When Al₃InAu₄Y₂ (space group P4̄m2, #115) is calculated with r²SCAN, the reflectance (450 nm) is 46 %, the reflectance (550 nm) is 43 %, the reflectance (633 nm) is 56 % and the reflectance (650 nm) is 59 %.
We ran r²SCAN on In₂AgMg₆ (space group C2/m, #12) and found that its reflectance (450 nm) is 85 %, its reflectance (550 nm) is 86 %, its reflectance (633 nm) is 85 % and its reflectance (650 nm) is 85 %.
We ran r2SCAN+rVV10 on PdTe₂ (space group Pnnm, #58) and found that its reflectance (450 nm) is 42 %, its reflectance (550 nm) is 53 %, its reflectance (633 nm) is 59 % and its reflectance (650 nm) is 58 %.
When Co₇Ti₄Ge₆ (space group Im3̄m, #229) is calculated with r²SCAN, the reflectance (450 nm) is 52 %, the reflectance (550 nm) is 55 %, the reflectance (633 nm) is 55 % and the reflectance (650 nm) is 55 %.
We ran r²SCAN on Ni2PdCu (space group P4/mmm) and found that its reflectance (450 nm) is 58 %, its reflectance (550 nm) is 63 %, its reflectance (633 nm) is 66 % and its reflectance (650 nm) is 67 %.
When PdNi₄La₂Si₃ (space group P4̄m2, #115) is calculated with r²SCAN, the reflectance (450 nm) is 46 %, the reflectance (550 nm) is 51 %, the reflectance (633 nm) is 57 % and the reflectance (650 nm) is 57 %.
When Mg₁₂Pr (space group I4/mmm, #139) is calculated with r²SCAN, the reflectance (450 nm) is 80 %, the reflectance (550 nm) is 78 %, the reflectance (633 nm) is 79 % and the reflectance (650 nm) is 78 %.
When Th₄Si₃S (space group I4/mmm, #139) is calculated with r²SCAN, the reflectance (450 nm) is 43 %, the reflectance (550 nm) is 42 %, the reflectance (633 nm) is 44 % and the reflectance (650 nm) is 44 %.
We ran r²SCAN on CaLa2Rh9 (space group R-3m) and found that its reflectance (450 nm) is 58 %, its reflectance (550 nm) is 63 %, its reflectance (633 nm) is 64 % and its reflectance (650 nm) is 64 %.
When AlMg₈ (space group I4/mmm, #139) is calculated with r²SCAN, the reflectance (450 nm) is 91 %, the reflectance (550 nm) is 91 %, the reflectance (633 nm) is 90 % and the reflectance (650 nm) is 90 %.
When Rh₃Ca₂As₂ (space group C2/m, #12) is calculated with r²SCAN, the reflectance (450 nm) is 46 %, the reflectance (550 nm) is 45 %, the reflectance (633 nm) is 48 % and the reflectance (650 nm) is 49 %.
When IrBa₂SbN (space group P4/mmm, #123) is calculated with r2SCAN+rVV10, the reflectance (450 nm) is 40 %, the reflectance (550 nm) is 45 %, the reflectance (633 nm) is 48 % and the reflectance (650 nm) is 48 %.